Simulation summary

Crystal	Space group	System	experiment	Theory	Remark	Surface energy γ [J/m^2]
hexagonal titanium niobium nitride TiNb2N3	P-6m2	(11-20)-oriented surface, 4.4-Å-thick slab	-	DFT-PBEsol	-	3.05
orthorhombic magnesium zinc silicide Mg2ZnSi	Amm2	(010)-oriented surface, 9.7-Å-thick slab	-	BLYP	doubtful: it includes the strain energy of another functional's geometry	0.58
orthorhombic Cu2GeSeTe2	Imm2	(100)-oriented surface, 6.4-Å-thick slab	-	vdW-DF-C09	doubtful: it includes the strain energy of another functional's geometry	0.57
AgAl	Fd-3m	(001) surface, 6.0 Å film	-	MS-PBEl	doubtful: it includes the strain energy of another functional's geometry	1.07
tetragonal Sc-Ti-Ga compound ScTi2Ga4	I4/mmm	(101)-oriented surface, 4.2-Å-thick slab	-	PET-OMat-S (machine-learned potential)	-	1.28
orthorhombic aluminum oxide Al2O3	Cmc2_1	(100)-oriented surface, 19.4-Å-thick slab	Al2O3 (phase not stated): mean surface energy 0.905 J/m² (polycrystal)	SCAN+rVV10	doubtful: it includes the strain energy of another functional's geometry	2.10
orthorhombic rubidium copper tantalum selenide Rb2CuTaSe4	Fddd	(010)-oriented surface, 10.4-Å-thick slab	-	DFT-PBEsol	-	0.25
tetragonal Co-Cu-Al compound CoCu3Al5	I-4m2	(100)-oriented surface, 6.0-Å-thick slab	-	DFT (r2SCAN)	doubtful	1.16
orthorhombic beryllium mercury zinc telluride BeHgZnTe3	Imm2	(010)-oriented surface, 4.3-Å-thick slab	-	DFT-PBEsol	-	0.26
hexagonal copper silicide Cu2Si	P-62m	(10-10)-oriented surface, 15.9-Å-thick slab	-	DFT-PBEsol	-	1.30
trigonal lithium zirconium selenide LiZrSe2	P-3m1	(10-10)-oriented surface, 9.6-Å-thick slab	-	DFT-PBEsol	-	0.64
hexagonal Co-Pt compound CoPt5	P-62m	(10-10)-oriented surface, 12.3-Å-thick slab	-	PET-OMat-S (machine-learned potential)	-	2.02
triclinic lithium chloride LiCl2	P-1	(100)-oriented surface, 7.0-Å-thick slab	-	DFT (r2SCAN)	-	0.10
LaO2	P-1	(010) surface, 12.7 Å film	-	DFT-PBEsol	-	0.73
cubic PoSe3	Im-3m	(001)-oriented surface, 11.7-Å-thick slab	-	DFT (r2SCAN)	doubtful: the k-mesh, or the interpolation on it, may be too coarse	0.12
monoclinic Ge3SiC4	Cm	(010)-oriented surface, 13.0-Å-thick slab	-	mBEEF	doubtful: it includes the strain energy of another functional's geometry	0.92